First-principles data

Calculations on an O vacancy next to a Ca atom occupying a Hf lattice site in monoclinic hafnium dioxide (3-coordinate O site, mean O–Hf bond length 2.08 Å, spin-only moments 0 μB (charge 0) and 1 μB (charge -1), charge -1 in a higher-lying local minimum) with HISS (remark: such values missed their lab check) yield a vertical emission energy if radiative (electron capture at charge 0) of 0.12 eV and a vertical photoionization energy (electron release from charge -1) of 3.00 eV. Calculations on a vanadium atom occupying a Si lattice site next to a Ga atom occupying a Si lattice site in 4H-silicon carbide (P6₃mc) (first defect on the hexagonal (h) and second on the cubic (k) Si site, net magnetic moment 1 μB when the charge is -1 and 2 μB when it is -2) with DD-r2SCAN (remark: the pair isn't bound at some charges; such values missed their lab check) yield a vertical emission energy if radiative (electron capture at charge -1) of 0.46 eV, a vertical photoionization energy (electron release from charge -2) of 1.24 eV, a vertical emission energy if radiative (hole capture at charge -2) of 2.26 eV and a vertical photoionization energy (hole release from charge -1) of 3.04 eV.